Calculated properties

Within r²SCAN, Rb2TlAcF8 (rubidium thallium actinium fluoride) in P2/m is found to have a nearest-neighbour Tl–F distance of 2.15 Å, a nearest-neighbour Ac–F distance of 2.47 Å and a nearest-neighbour Rb–F distance of 2.77 Å. Within r²SCAN+rVV10, Cs4N2Br3 in C2/c is found to have a nearest-neighbour N–N distance of 1.17 Å, a nearest-neighbour Cs–N distance of 3.11 Å and a nearest-neighbour Cs–Br distance of 3.52 Å. C20H15Br2NO in P-1 was studied in r²SCAN+rVV10, where its nearest-neighbour H–N distance equals 1.06 Å, its nearest-neighbour C–H distance equals 1.08 Å, its nearest-neighbour C–O distance equals 1.25 Å, its nearest-neighbour C–N distance equals 1.33 Å, its nearest-neighbour C–C distance equals 1.39 Å and its nearest-neighbour C–Br distance equals 1.89 Å. Within r²SCAN+U+rVV10, Cs2Mn3Br8 in C2/m is found to have a nearest-neighbour Mn–Br distance of 2.66 Å and a nearest-neighbour Cs–Br distance of 3.49 Å. Within r²SCAN, the Rh-Pt compound Rh3Pt in Pm-3m is found to have a nearest-neighbour Rh–Pt distance of 2.71 Å and a nearest-neighbour Rh–Rh distance of 2.71 Å. Within r²SCAN, FrCm(SeO4)2 in P-3 is found to have a nearest-neighbour Se–O distance of 1.62 Å, a minimum Cm–O interatomic distance of 2.33 Å and a nearest-neighbour Fr–O distance of 3.35 Å. Within r²SCAN, the Ag-Zn-Al compound Ag6Zn2Al3 in R-3m is found to have a nearest-neighbour Ag–Zn distance of 2.75 Å and a nearest-neighbour Ag–Al distance of 2.79 Å. Within r²SCAN+rVV10, CuIn5Se8 (copper indium selenide) in F-43m is found to have a nearest-neighbour Cu–Se distance of 2.45 Å and a nearest-neighbour In–Se distance of 2.61 Å. Within r²SCAN+rVV10, KSrPS4 in Pnma is found to have a nearest-neighbour P–S distance of 2.03 Å, a nearest-neighbour Sr–S distance of 2.97 Å and a nearest-neighbour K–S distance of 3.32 Å. Within r²SCAN, Zr2Pd4Pt3 in C2/m is found to have a nearest-neighbour Pd–Pd distance of 2.79 Å, a nearest-neighbour Pt–Pt distance of 2.79 Å, a nearest-neighbour Zr–Pt distance of 2.80 Å and a nearest-neighbour Pd–Pt distance of 2.81 Å. Fe2Pt6B (iron platinum boride) in Fm-3m was studied in r²SCAN, where its nearest-neighbour Pt–B distance equals 2.06 Å and its nearest-neighbour Fe–Pt distance equals 2.83 Å. Ba5Sb4 (barium antimonide) in Cmce was studied in r²SCAN+rVV10, where its nearest-neighbour Sb–Sb distance equals 2.90 Å and its nearest-neighbour Ba–Sb distance equals 3.48 Å. ScHf2Zn3 in P4/mmm was studied in r²SCAN, where its nearest-neighbour Hf–Zn distance equals 2.85 Å and its nearest-neighbour Sc–Zn distance equals 2.86 Å. Sc3Rh4Zn in R-3m was studied in r²SCAN, where its nearest-neighbour Sc–Rh distance equals 2.62 Å and its nearest-neighbour Rh–Zn distance equals 2.71 Å. RbCuMgF6 (rubidium copper magnesium fluoride) in Imma was studied in r²SCAN, where its nearest-neighbour Cu–F distance equals 1.87 Å, its nearest-neighbour Mg–F distance equals 1.93 Å and its nearest-neighbour Rb–F distance equals 2.92 Å. Within r²SCAN, Li2NiP2 (lithium nickel phosphide) in P4/mbm is found to have a nearest-neighbour Ni–P distance of 2.20 Å and a nearest-neighbour Li–P distance of 2.57 Å. Within r²SCAN, the Zr-Ni-Al compound ZrNiAl in P-62m is found to have a nearest-neighbour Ni–Al distance of 2.44 Å and a nearest-neighbour Zr–Ni distance of 2.71 Å. Cs2Li2PuO6 (cesium lithium plutonium oxide) in R-3m was studied in r²SCAN, where its nearest-neighbour Li–O distance equals 1.87 Å, its nearest-neighbour Pu–O distance equals 1.96 Å and its nearest-neighbour Cs–O distance equals 3.16 Å. K8HI4Br3 in R-3m was studied in r²SCAN+rVV10, where its nearest-neighbour K–H distance equals 3.17 Å, its nearest-neighbour K–Br distance equals 3.27 Å and its nearest-neighbour K–I distance equals 3.44 Å. the Ca-Rh-Pd compound Ca8Rh3Pd2 in Cmmm was studied in r²SCAN, where its nearest-neighbour Ca–Rh distance equals 2.92 Å and its nearest-neighbour Ca–Pd distance equals 3.01 Å. the Eu-Al compound EuAl2 in Fd-3m was studied in r²SCAN, where its nearest-neighbour Al–Al distance equals 2.84 Å and its nearest-neighbour Eu–Al distance equals 3.33 Å. Within r²SCAN, Mg3Pt2Si4 (magnesium platinum silicide) in C2/m is found to have a nearest-neighbour Pt–Si distance of 2.35 Å, a nearest-neighbour Mg–Pt distance of 2.74 Å and a nearest-neighbour Mg–Si distance of 2.80 Å. TbCuSnS3 (terbium copper tin sulfide) in P21/m was studied in r²SCAN, where its nearest-neighbour Cu–S distance equals 2.33 Å, its nearest-neighbour Sn–S distance equals 2.67 Å and its nearest-neighbour Tb–S distance equals 2.75 Å. Within r²SCAN, Mg2FeCoGe2 (magnesium iron cobalt germanide) in Ibam is found to have a nearest-neighbour Co–Ge distance of 2.43 Å, a nearest-neighbour Fe–Ge distance of 2.45 Å and a nearest-neighbour Mg–Ge distance of 2.76 Å. Within r²SCAN, the Ni-Pd-Zn compound NiPd3Zn4 in I4/mmm is found to have a nearest-neighbour Ni–Zn distance of 2.57 Å and a nearest-neighbour Pd–Zn distance of 2.57 Å. Within r²SCAN, the La-Pt-Al compound LaPtAl in P-62m is found to have a nearest-neighbour Pt–Al distance of 2.67 Å and a nearest-neighbour La–Pt distance of 3.04 Å. Within r²SCAN, the Y-Ta-Pd compound YTaPd6 in P4/mmm is found to have a nearest-neighbour Pd–Pd distance of 2.75 Å, a nearest-neighbour Ta–Pd distance of 2.75 Å and a nearest-neighbour Y–Pd distance of 2.83 Å. the Mg-In compound MgIn4 in P4/mmm was studied in r²SCAN, where its nearest-neighbour In–In distance equals 3.22 Å and its nearest-neighbour Mg–In distance equals 3.22 Å. Within r²SCAN, Ca(OH)At in C2/m is found to have a nearest-neighbour O–H distance of 0.97 Å, a nearest-neighbour Ca–O distance of 2.32 Å and a nearest-neighbour H–At distance of 3.07 Å. Within r²SCAN, the La-Pd-Ga compound La2Pd3Ga9 in C2/c is found to have a nearest-neighbour Pd–Ga distance of 2.63 Å and a nearest-neighbour La–Ga distance of 3.11 Å. Within r²SCAN+rVV10, Pb5GeBr12 in C2/m is found to have a nearest-neighbour Ge–Br distance of 2.84 Å and a nearest-neighbour Pb–Br distance of 3.02 Å. Cs2CaHgCl6 in Fm-3m was studied in r²SCAN+rVV10, where its nearest-neighbour Hg–Cl distance equals 2.65 Å, its nearest-neighbour Ca–Cl distance equals 2.68 Å and its nearest-neighbour Cs–Cl distance equals 3.77 Å.